r²SCAN run on half-Heusler HfIrAs(331) surface finished: surface energy per unit area = 1.94 J m-2